First-principles data

Crystal  Symmetry  Case  Functional  Volume [Å³/atom]
rhombohedral PbGe3Te4  R3m  external pressure of 3 GPa  DFT (r2SCAN)  28.3